Task: estimate the PBEsol result for Ca2Ni4AgAs3 in P-4m2 (remark: without LO-TO splitting).
Answer: highest-frequency Γ mode without LO–TO splitting 280 cm^-1

Task: estimate the MACE-MPA-0 (machine-learned potential) result for LiBa4Bi3O12 in Im-3m (-2% [111] uniaxial strain).
Answer: strain energy 2.550 meV/atom and uniaxial stress (tension positive) -2.594 GPa

Task: estimate the optB88-vdW result for Sc5In4Tl in P4/mmm (remark: doubtful: it includes the strain energy of another functional's geometry).
Answer: formation energy from the elements -0.40 eV/atom

Q: What does EAM (force field) give for Pt2Pd3Ni3 in Pmmm?
A: The incompressibility is 208 GPa.

Q: What does TPSS give for Cu2SnSb in P-6m2?
A: The calculated bandgap energy is 0.00 eV.

Task: estimate the PBE0 result for La2O3 in Pnma.
Answer: calculated smallest valence-to-conduction band gap at the same k-point 4.812 eV
When La2O3 (C-form, Ia-3) is measured, the optical gap is 5.6 eV (film, onset of strong absorption, UV absorption edge).

Q: What does EV93 give for CuNbSe3 in R-3?
A: The calculated bandgap energy is 0.00 eV.

Q: What does vdW-DF3-opt1 give for SrS3 in Aea2?
A: The conduction-band effective mass is 0.72 mₑ.

Task: estimate the SevenNet-0 (machine-learned potential) result for NbNiSi in Imma (remark: without LO-TO splitting).
Answer: highest-frequency Γ mode without LO–TO splitting 408 cm^-1

Task: estimate the HISS result for C3Se8 in P-1 (at 1 GPa).
Answer: conduction-band effective mass 1.36 mₑ

Q: What does vdW-DF-C09 give for RbMnSb in P4/nmm (remark: doubtful)?
A: The hole conductivity effective mass (directional harmonic mean) is 0.770 mₑ.

Q: What does BEEF-vdW give for Li2GeCl4 in I4/mmm?
A: The average volume per atom is 26.4 Å³ per atom.